At the DFT-r2SCAN level, Y₃Rh₂Au₃ [P6̄2m, No. 189] shows a V/N of 20.7 Å³/atom.
At the DFT-r2SCAN level, a substitutional Ge impurity at the Al site (Ge_Al) (next to 6 Al, 3 Mo and 3 Nb) in NbMo₃Al₂C₂ [P3m1, No. 156] (site fraction 1/8) shows a density of states N(E) averaged over approximately E_F ± 0.4 eV of 0.526 states/eV per atom.
At the OFR2 level, a neutral B interstitial (Bᵢ) in Zr₄Zn₃Al [P4/mmm, No. 123] (pure-element reservoirs, 32-atom supercell) (remark: doubtful: it includes the strain energy of another functional's geometry) shows a formation enthalpy of 0.01 eV.
According to DFT-r2SCAN, the (010) facet of MgCd₄Se₂Te₃ [Cm, No. 8] (t_film = 8.9 Å) has a surface energy per unit area of 0.31 J/m².
At the DFT-r2SCAN level, a substitutional Se impurity at the S site (Se_S) in Np₄SO₃ [Pm3̄m, No. 221] (site fraction 1/4) (remark: doubtful: it includes the strain energy of another functional's geometry) shows a substitution energy of 2.01 eV.
According to DFT-r2SCAN, a neutral vacancy on the Cu sublattice (V_Cu) (site 1 of 3) in Mg₄IrCu₃ [P4/mmm, No. 123] (32-atom supercell) has an average outward displacement of the defect's nearest neighbors of -0.044 Å and a max. displacement of host atoms of 0.084 Å.
According to DFT-r2SCAN, the (110) facet of Y₃PSb₂ [I4/mmm, No. 139] (t_film = 11.9 Å) has a density of states N(E) averaged over approximately E_F ± 0.2 eV of 0.078 states/eV per atom.
At the WC level, the (110) facet of Be₂SeTe [I4̄2d, No. 122] (t_film = 5.7 Å) shows an electron affinity of 2.29 eV.
At the HISS level, a film, in (001) orientation, of RhSb (slab thickness of about 10 Å) (remark: doubtful) shows a workfunction of 4.95 eV.
At the DFT-HSE06 level, the (100) facet of CaRuCoAs₂ [I4̄m2, No. 119] (t_film = 7.9 Å) (remark: doubtful: it includes the strain energy of another functional's geometry) shows a surface energy per unit area of 1.37 J/m².
At the WC level, the (101) facet of Pd₅Ni [P4/mmm, No. 123] (t_film = 7.9 Å) (remark: doubtful: it includes the strain energy of another functional's geometry) shows a surface energy per unit area of 2.12 J/m².
At the DFT-PBEsol level, a neutral vacancy on the C sublattice (v_C) (site 1 of 5) in Ti₃VWC₅ [R3m, No. 160] (40-atom supercell) shows a density of states N(E) averaged over approximately E_F ± 0.4 eV of 0.344 states/eV per atom.